| compound | system | theory | quadrupole coupling eQVzz/h of ⁶⁹Ga [MHz] | net spin on the atom (in its Voronoi cell) [electrons] |
|---|---|---|---|---|
| wurtzite gallium nitride | (v_N–S_N) defect complex, charge +1, spin 1/2, about C1 symmetry, nucleus: Ga with 4 N at 1.94 to 1.95 Å, 5.46 Å from the atom with the most spin | PBEsol on HSE06 geometries | 3.01 | 0.006 |
| monoclinic gallium oxide | Mo_Ga, charge 0, spin 3/2, on the Ga site with 6 O at a mean 2.00 Å, about Cs symmetry, nucleus: Ga with 6 O at 1.93 to 2.09 Å, 3.12 Å from the atom with the most spin, mean of 2 alike | r2SCAN on HSE06 geometries | 11.6 | 0.007 |